Simulation summary

* Sc2WO6 in P321, at 600 kelvin: r2SCAN median phonon MFP for thermal transport 26 nm, median velocity of the phonons responsible for heat conduction 3.0 km s⁻¹, median lifetime of heat-carrying phonons 6.6 ps
* AlIrF6 in R-3, at 600 K: r2SCAN median phonon MFP for thermal transport 23 nm, median velocity of the phonons responsible for heat conduction 3.6 km s⁻¹, median lifetime of heat-carrying phonons 5.9 ps
* Zn2FeCr3O8 in R-3m, at 300 kelvin: r²SCAN+U median phonon MFP for thermal transport 250 nm, median velocity of the phonons responsible for heat conduction 3.8 km s⁻¹, median lifetime of heat-carrying phonons 51 ps
* Ba3Ho2Cu2PtO10 in C2/m, at 600 kelvin: r2SCAN median phonon MFP for thermal transport 14 nm, median velocity of the phonons responsible for heat conduction 2.3 km s⁻¹, median lifetime of heat-carrying phonons 5.3 ps
* Ba2AlTaO6 in Fm-3m, at 300 K: r2SCAN median phonon MFP for thermal transport 49 nm, median velocity of the phonons responsible for heat conduction 3.3 km s⁻¹, median lifetime of heat-carrying phonons 13 ps
* Zn2GaV3O8 in R-3, at 300 kelvin: r²SCAN+U median phonon MFP for thermal transport 180 nm, median velocity of the phonons responsible for heat conduction 3.7 km s⁻¹, median lifetime of heat-carrying phonons 40 ps
* γ-copper pyrovanadate, at 300 kelvin: r2SCAN median phonon MFP for thermal transport 22 nm, median velocity of the phonons responsible for heat conduction 2.7 km s⁻¹, median lifetime of heat-carrying phonons 7.3 ps
* CuFeCr4S8 in F-43m, at 300 kelvin: r2SCAN median phonon MFP for thermal transport 130 nm, median velocity of the phonons responsible for heat conduction 3.2 km s⁻¹, median lifetime of heat-carrying phonons 32 ps
* Sm2ThS5 in Pnma, at 600 kelvin: r2SCAN median phonon MFP for thermal transport 17 nm, median velocity of the phonons responsible for heat conduction 2.3 km s⁻¹, median lifetime of heat-carrying phonons 6.5 ps
* Sr2Cu2TeO6Br2 in P21/c, at 300 kelvin: r2SCAN median phonon MFP for thermal transport 7.4 nm, median velocity of the phonons responsible for heat conduction 2.0 km s⁻¹, median lifetime of heat-carrying phonons 3.9 ps
* BaAl(BO3)F2 (BABF) in P-62c, at 300 kelvin: r2SCAN median phonon MFP for thermal transport 15 nm, median velocity of the phonons responsible for heat conduction 2.6 km s⁻¹, median lifetime of heat-carrying phonons 5.9 ps
* A15 V3Co, at 600 kelvin: r2SCAN median phonon MFP for thermal transport 32 nm, median velocity of the phonons responsible for heat conduction 2.4 km s⁻¹, median lifetime of heat-carrying phonons 14 ps
* MnScIrO6 in P-31c, at 300 K: r²SCAN+U median phonon MFP for thermal transport 29 nm, median velocity of the phonons responsible for heat conduction 3.4 km s⁻¹, median lifetime of heat-carrying phonons 8.3 ps
* YMoN3 in Pmc21, at 300 kelvin: r2SCAN median phonon MFP for thermal transport 26 nm, median velocity of the phonons responsible for heat conduction 3.4 km s⁻¹, median lifetime of heat-carrying phonons 7.5 ps
* ZnIn2Se2S2 in P1, at 600 kelvin: r²SCAN+rVV10 median phonon MFP for thermal transport 44 nm, median velocity of the phonons responsible for heat conduction 2.0 km s⁻¹, median lifetime of heat-carrying phonons 19 ps
* MgBeS2 in Cm, at 600 K: r2SCAN median phonon MFP for thermal transport 27 nm, median velocity of the phonons responsible for heat conduction 3.7 km s⁻¹, median lifetime of heat-carrying phonons 7.2 ps